First-principles data

amorphous InGaZnO4 of low density (5.53 g/cm³), O atom (bonded to 1 Ga and 2 Zn; to 1 In, 1 Ga and 2 Zn without the defect; 3.33 Å from the defect) at interstitial H (charge -1; as H on metal; nearest metals In at 1.7 Å, Zn at 2.7 Å, In at 2.7 Å, Zn at 3.9 Å and Ga at 3.9 Å) | r2SCAN meta-GGA (remark: such values missed their lab check; a learned potential made the glass; usually not the lowest form at this charge; includes a lasting rearrangement of the glass) | ¹⁷O C_Q: 2.91 MHz | EFG asymmetry parameter η: 0.87
non-crystalline In–Ga–Zn oxide with [In]:[Ga]:[Zn] = 5:1:6, O atom (bonded to 3 In and 1 Zn; 3.63 Å from the defect) at interstitial H (charge +1; as a hydroxyl; nearest metals Zn at 2.5 Å, In at 2.5 Å, Ga at 2.6 Å, Zn at 2.7 Å and Zn at 3.0 Å) | LAK on r²SCAN geometries (remark: such values missed their lab check; a learned potential made the glass; includes a lasting rearrangement of the glass) | ¹⁷O C_Q: -0.81 MHz
amorphous Ga2O3, O atom (bonded to 3 Ga at 1.86 to 1.93 Å), defect-free, quenched sample 1 | HSE06 on r²SCAN geometries (remark: such values missed their lab check; a learned potential made the glass) | ¹⁷O C_Q: 6.33 MHz
amorphous In-Ga-Zn oxide (In:Ga:Zn = 2:1:2), O atom (bonded to 3 Zn; 3.92 Å from the defect) at interstitial H (charge -1; as a hydroxyl; nearest metals Zn at 2.3 Å, Zn at 2.4 Å, In at 2.5 Å, In at 2.7 Å and In at 3.3 Å) | r2SCAN meta-GGA (remark: such values missed their lab check; a learned potential made the glass; metals trap two of the electrons, and in HSE06 such forms are almost never as stable as charge +1; includes a lasting rearrangement of the glass) | ¹⁷O C_Q: 3.88 MHz | EFG asymmetry parameter η: 0.89
non-crystalline In–Ga–Zn oxide with [In]:[Ga]:[Zn] = 1:1:2, O atom (bonded to 2 In, 1 Ga and 1 Zn; 3.17 Å from the defect) at an O vacancy holding one H (charge +1; as H on metal; the missing O was bonded to 2 In and 2 Zn; nearest metals In at 1.9 Å, Zn at 2.5 Å, In at 2.6 Å, Zn at 3.0 Å and Zn at 3.4 Å) | r2SCAN meta-GGA (remark: such values missed their lab check; a learned potential made the glass) | ¹⁷O C_Q: 4.07 MHz | EFG asymmetry parameter η: 0.14
amorphous In-Ga-Zn oxide (In:Ga:Zn = 1:3:2), O atom (bonded to 1 In, 1 Ga and 2 Zn at 1.79 to 2.41 Å), defect-free, quenched sample 5 | LAK on r²SCAN geometries (remark: such values missed their lab check; a learned potential made the glass) | ¹⁷O C_Q: -3.29 MHz
a-InGaO (In:Ga = 1:1), O atom (bonded to 3 In and 1 Ga at 1.89 to 2.55 Å), defect-free, quenched sample 4 | r²SCAN with semicore states (remark: such values missed their lab check; a learned potential made the glass) | ¹⁷O C_Q: 3.15 MHz
non-crystalline In–Ga–Zn oxide with [In]:[Ga]:[Zn] = 2:2:1, O atom (bonded to 2 In, 1 Ga and 1 Zn at 1.88 to 2.35 Å), defect-free, quenched sample 2 | LAK on r²SCAN geometries (remark: such values missed their lab check; a learned potential made the glass) | ¹⁷O C_Q: 2.64 MHz
non-crystalline In–Ga–Zn oxide with [In]:[Ga]:[Zn] = 3:1:2, O atom (bonded to 2 In and 2 Zn at 1.98 to 2.16 Å), defect-free, quenched sample 6 | LAK on r²SCAN geometries (remark: such values missed their lab check; a learned potential made the glass) | ¹⁷O C_Q: 2.63 MHz
non-crystalline In–Ga–Zn oxide with [In]:[Ga]:[Zn] = 1:1:4, O atom (bonded to 4 Zn; 2.82 Å from the defect) at an O vacancy (charge 0; the missing O was bonded to 1 In, 1 Ga and 2 Zn; nearest metals Ga at 1.6 Å, Zn at 1.7 Å, In at 2.4 Å, Zn at 2.6 Å and Zn at 3.3 Å) | r2SCAN meta-GGA (remark: such values missed their lab check; a learned potential made the glass) | ¹⁷O C_Q: -2.69 MHz | EFG asymmetry parameter η: 0.52
non-crystalline In–Ga–Zn oxide with [In]:[Ga]:[Zn] = 4:1:1, O atom (bonded to 2 In and 1 Ga; 2.82 Å from the defect) at interstitial H (charge -1; as a hydroxyl; nearest metals In at 2.4 Å, In at 2.4 Å, In at 2.5 Å, In at 2.9 Å and Ga at 3.0 Å) | LAK on r²SCAN geometries (remark: such values missed their lab check; a learned potential made the glass; metals trap two of the electrons, and in HSE06 such forms are almost never as stable as charge +1; includes a lasting rearrangement of the glass) | ¹⁷O C_Q: 5.07 MHz
amorphous In-Zn oxide (In:Zn = 1:1), O atom (bonded to 2 In and 2 Zn at 1.92 to 2.49 Å), defect-free, quenched sample 3 | r2SCAN meta-GGA (remark: such values missed their lab check; a learned potential made the glass) | ¹⁷O C_Q: 1.52 MHz | EFG asymmetry parameter η: 0.50
non-crystalline In–Ga–Zn oxide with [In]:[Ga]:[Zn] = 1:2:1, O atom (bonded to 1 In, 1 Ga and 1 Zn at 1.80 to 2.06 Å), defect-free, quenched sample 3 | LAK on r²SCAN geometries (remark: such values missed their lab check; a learned potential made the glass) | ¹⁷O C_Q: 4.82 MHz
a-InZnO (In:Zn = 1:5), O atom (bonded to 2 In and 2 Zn; to 2 In and 3 Zn without the defect; 2.44 Å from the defect) at an O vacancy (charge +2; the missing O was bonded to 3 In; nearest metals In at 2.1 Å, In at 2.3 Å, In at 2.9 Å, Zn at 2.9 Å and Zn at 3.1 Å) | r2SCAN meta-GGA (remark: such values missed their lab check; a learned potential made the glass; includes a lasting rearrangement of the glass) | ¹⁷O C_Q: -1.12 MHz | EFG asymmetry parameter η: 0.45